Calculated properties

Within PBE0, Ca6SnSiO2 [I4/mmm] (remark: doubtful: it includes the strain energy of another functional's geometry) is found to have an energy of mixing from Ca3SiO and Ca3SnO in the Pnma structure of 11.53 meV/atom.